DFT results

Mo2MnSi (Fm-3m, no. 225); MACE-MPA-0 (machine-learned potential) (remark: not the ground state); lowest ω_opt(Γ) (< 0 if imaginary) -60.84 cm-1
ordered Sn0.125Ge0.125Si0.75 (P-42m, no. 111); GGA-PBE; lowest ω_opt(Γ) (< 0 if imaginary) 83.87 cm-1
cubic titanium disulfide; GGA-PBE; lowest ω_opt(Γ) (< 0 if imaginary) -67.67 cm-1
GeNb3C3Sn (Pm, no. 6); PET-MAD-S 1.6 (machine-learned potential); lowest ω_opt(Γ) (< 0 if imaginary) 48.92 cm-1
InAlTe3 (R-3); PET-OMAD-S (machine-learned potential); lowest ω_opt(Γ) (< 0 if imaginary) 39.47 cm-1
IrOS (P3m1, no. 156); vdW-DF; lowest ω_opt(Γ) (< 0 if imaginary) 308.0 cm-1
nickel oxide (NiO) (P42/mmc, no. 131), -2% uniaxial strain along [100]; SevenNet-l3i5 (machine-learned potential); lowest ω_opt(Γ) (< 0 if imaginary) 97.00 cm-1
YGa4N5 (C2/m, no. 12); MACE-MPA-0 (machine-learned potential); lowest ω_opt(Γ) (< 0 if imaginary) -145.5 cm-1
Hf4ZrN5 (R-3m); PET-OMAD-S (machine-learned potential); lowest ω_opt(Γ) (< 0 if imaginary) 83.42 cm-1
molybdenum diselenide (MoSe2), 2D form, -1.5% biaxial strain in its plane; Stillinger-Weber (force field); lowest ω_opt(Γ) (< 0 if imaginary) 166.8 cm-1
GeBi2Te4, 2D form; r²SCAN; lowest ω_opt(Γ) (< 0 if imaginary) 25.79 cm-1
ordered W0.5Mo0.5O3 (P4mm, no. 99), -1.6% biaxial strain in the (001) plane; PET-OMat-S (machine-learned potential); lowest ω_opt(Γ) (< 0 if imaginary) -107.3 cm-1
Si3N4 (I-43d), on the lattice of Ge3N4; GGA-PBE; lowest ω_opt(Γ) (< 0 if imaginary) 272.8 cm-1
ordered In0.5Sc0.5N (P3m1, no. 156), +2% uniaxial strain along [1-100], other dimensions held; GGA-PBEsol; lowest ω_opt(Γ) (< 0 if imaginary) 123.0 cm-1; mean clamped-ion dielectric constant 7.065
Mo2SeS3, sheet, -0.8% biaxial strain in its plane; GFN1-xTB (tight binding); lowest ω_opt(Γ) (< 0 if imaginary) 108.5 cm-1
wurtzite AlN (P63mc), +2.4% shear strain between [0001] and [1-100]; RPBE+D4; lowest ω_opt(Γ) (< 0 if imaginary) 233.3 cm-1; mean clamped-ion dielectric constant 4.472 [lab value: unstrained AlN (P63mc): electronic permittivity 4.6]
selenium (Se) (P3121, no. 152), +2.4% shear strain between [0001] and [11-20]; MACE-MPA-0+D3(BJ) (machine-learned potential) (remark: doubtful: it relaxed to a cell whose proportions differ from the given one's by over 8%); lowest ω_opt(Γ) (< 0 if imaginary) 83.35 cm-1
cadmoindite (cadmium indium sulfide); GGA-PBE; lowest ω_opt(Γ) (< 0 if imaginary) 51.25 cm-1; n_e − n_o 0.000
LiCaBi (F-43m); GGA-PBEsol; lowest ω_opt(Γ) (< 0 if imaginary) 169.1 cm-1
ordered KCl0.5Br0.5 (R-3m, no. 166), +1% biaxial strain in the (0001) plane, other dimensions held; GGA-PBEsol; lowest ω_opt(Γ) (< 0 if imaginary) 81.84 cm-1; mean clamped-ion dielectric constant 2.485; direction-averaged n(0) 1.577; n_e − n_o -0.004
GaBSb2 (P3m1, no. 156); GGA-PBEsol; lowest ω_opt(Γ) (< 0 if imaginary) 48.51 cm-1
lithium oxide (Li2O) (Fm-3m, no. 225), +2% biaxial strain in the (111) plane; GGA-PBE; lowest ω_opt(Γ) (< 0 if imaginary) 378.9 cm-1
HfTaC2 (P4/mmm, no. 123), at 20 GPa; PET-OMAD-S (machine-learned potential); lowest ω_opt(Γ) (< 0 if imaginary) 163.8 cm-1
potassium lutetium sulfide (KLuS2) (R-3m, no. 166); GGA-PBE; lowest ω_opt(Γ) (< 0 if imaginary) 93.90 cm-1; mean clamped-ion dielectric constant 4.875; direction-averaged n(0) 2.208; n_e − n_o -0.293
SrMg2N2 (P-3m1, no. 164); PET-OMat-S (machine-learned potential); lowest ω_opt(Γ) (< 0 if imaginary) 132.9 cm-1
MoSiC2 (P3m1, no. 156); PET-OMat-S (machine-learned potential); lowest ω_opt(Γ) (< 0 if imaginary) 142.3 cm-1
GaSiN2 (P63/mmc, no. 194); PET-OMat-S (machine-learned potential); lowest ω_opt(Γ) (< 0 if imaginary) -122.4 cm-1
ordered Sc0.5Ga0.5N (R-3m, no. 166), on the lattice of ScAlN2; GGA-PBEsol; lowest ω_opt(Γ) (< 0 if imaginary) 157.3 cm-1
SrAl2HfO6 (I-42m); MACE-MPA-0 (machine-learned potential); lowest ω_opt(Γ) (< 0 if imaginary) -222.3 cm-1
tin disulfide (SnS2), 2D form, +3% biaxial strain in its plane; PET-OMat-S+D3(BJ) (machine-learned potential); lowest ω_opt(Γ) (< 0 if imaginary) 187.8 cm-1
KLiSbNbO6 (R3); SevenNet-l3i5+D3(BJ) (machine-learned potential); lowest ω_opt(Γ) (< 0 if imaginary) 100.4 cm-1
Sr2MnCoO6 (P4/mmm, no. 123); SevenNet-l3i5 (machine-learned potential); lowest ω_opt(Γ) (< 0 if imaginary) -157.4 cm-1